DFT-HSE06 predicts that manganese at the gallium position (Mn_Ga) in β-Ga2O3 [C2/m] (in its lowest form at each charge) (remark: the supercell may bias an open shell's anisotropy; not checked against measurements) has a formation energy change ΔE_form of the defect in charge state 0 for a -1.5% hydrostatic change in cell volume of 20 meV, a formation energy change ΔE_form of the defect in charge state 0 for a +1.5% hydrostatic change in cell volume of -20 meV, a strain-induced shift in formation energy under -2% in-plane biaxial strain on (001), charge state q = 0 of 34 meV, a strain-induced shift in formation energy under +2% in-plane biaxial strain on (001), charge state q = 0 of -42 meV, a strain-induced shift in formation energy for charge state q = 0, uniaxial stress along [100], ε = -1% of -19 meV and a strain-induced shift in formation energy for charge state q = 0, uniaxial stress along [100], ε = +1% of 16 meV.